First-principles data

OH-terminated SiO2(101) (α-cristobalite, single silanols, 4.9 OH nm⁻²), etch step (*O)3SiF + H2O(g) → (*O)2SiF(OH) + *OH (H2O breaking the Si-O back bond; biaxially strained by +4%), in-plane cell area of 1.76 nm² by rev-vdW-DF2//r2SCAN+rVV10 (remark: not checked against measurements; the reference surface relaxed to a lower form) => ΔE_ads prior to reaction (< 0 when bound) -0.63 eV, energy change on forming the product from the separated reactants 0.15 eV, product energy relative to the separated reactants at the best site found -0.12 eV